Simulation summary

tetragonal Ba2ScTaO6 in P4/mmm by MACE-MPA-0 (machine-learned potential) => polycrystalline shear modulus in the Voigt-Reuss-Hill approximation 90.91 GPa, Young's modulus E in the Hill approximation 226.2 GPa, C11 290.3 GPa, C12 90.55 GPa, C13 81.45 GPa, C33 242.6 GPa
Tl2Te5 in I4/m by DFT (PBE) => polycrystalline shear modulus in the Voigt-Reuss-Hill approximation 6.89 GPa, Young's modulus E in the Hill approximation 17.02 GPa, C11 23.84 GPa, C12 -1.88 GPa, C13 5.64 GPa
TaP in I41md by DFT (PBE) => polycrystalline shear modulus in the Voigt-Reuss-Hill approximation 119.9 GPa, Young's modulus E in the Hill approximation 300.9 GPa, C11 355.0 GPa, C12 162.2 GPa, C13 132.4 GPa, C33 294.8 GPa
YGaAlN3 in P3m1 by DFT (PBEsol) (remark: doubtful: the cell is unstable against strain in DFT) => polycrystalline shear modulus in the Voigt-Reuss-Hill approximation 84.04 GPa, Young's modulus E in the Hill approximation 221.7 GPa, C11 366.9 GPa, C12 140.9 GPa, C13 95.30 GPa, C33 439.0 GPa
monoclinic VWO5 in Cc by SevenNet-l3i5 (machine-learned potential) => polycrystalline shear modulus in the Voigt-Reuss-Hill approximation 60.30 GPa, Young's modulus E in the Hill approximation 148.8 GPa, ν_VRH 0.234, longitudinal wave velocity of the polycrystalline aggregate 5.223 km/s, v_t (polycrystal) 3.080 km/s, Θ_D (elastic) 447.0 K
rhombohedral PbTiI6 in R3 by PET-OMat-S+D3(BJ) (machine-learned potential) => polycrystalline shear modulus in the Voigt-Reuss-Hill approximation 6.73 GPa, Young's modulus E in the Hill approximation 16.99 GPa, C11 22.60 GPa, C12 8.42 GPa, C13 6.45 GPa, C33 20.03 GPa
cubic Ca2FeH6 in Fm-3m, lattice fixed to that of Ca2OsH6 by DFT (PBEsol) => polycrystalline shear modulus in the Voigt-Reuss-Hill approximation 37.69 GPa, Young's modulus E in the Hill approximation 87.58 GPa, C11 110.5 GPa, C12 9.51 GPa, C44 30.95 GPa
orthorhombic Ag5Cl3I2 in Immm by GFN1-xTB (tight binding) => polycrystalline shear modulus in the Voigt-Reuss-Hill approximation 11.12 GPa, Young's modulus E in the Hill approximation 31.33 GPa, ν_VRH 0.409, longitudinal wave velocity of the polycrystalline aggregate 3.444 km/s, v_t (polycrystal) 1.354 km/s
trigonal HgSiNAs in P3m1 by DFT (PBE) => polycrystalline shear modulus in the Voigt-Reuss-Hill approximation 34.19 GPa, Young's modulus E in the Hill approximation 89.02 GPa, C11 124.4 GPa, C12 46.69 GPa, C13 38.36 GPa, C33 185.6 GPa
rhombohedral CoNi2Fe2 in R3m by EAM (force field) => polycrystalline shear modulus in the Voigt-Reuss-Hill approximation 54.42 GPa, Young's modulus E in the Hill approximation 145.9 GPa, C11 270.5 GPa, C12 110.5 GPa, C13 77.98 GPa, C33 294.9 GPa
orthorhombic Cd3PBi in Cmme by PET-OMat-S (machine-learned potential) => polycrystalline shear modulus in the Voigt-Reuss-Hill approximation 10.76 GPa, Young's modulus E in the Hill approximation 29.48 GPa
BN in P-6m2 by rev-vdW-DF2 => polycrystalline shear modulus in the Voigt-Reuss-Hill approximation 96.33 GPa, Young's modulus E in the Hill approximation 235.1 GPa, energy per atom referenced to the P63/mmc structure -2.37 meV per atom; vs experiment: BN (cubic, F-43m): shear modulus = 405 GPa (polycrystal, 298 K, binderless sintered, grain size 2-12 um); BN (hexagonal, P63/mmc): Young's modulus = 33.9 GPa (ceramic, 296 K, hot-pressed, anisotropic, perpendicular direction)